DFT results

With DFT-PBEsol, we obtain for ErMg₂La [Fm-3m] (remark: doubtful: the run may have ended in a false, metastable or unconverged electronic or spin state) a ΔE_f of -0.02 eV atom⁻¹.